Calculated properties

hexagonal iron(II) telluride (P6$_3$/mmc), (11$\bar{2}$0) surface plane, 6.0 Å film
functional: PBEsol
mean NN distance: 2.527 Å
slab thickness d between the centres of the outermost atoms: 4.200 Å
minimum interatomic distance: 2.491 Å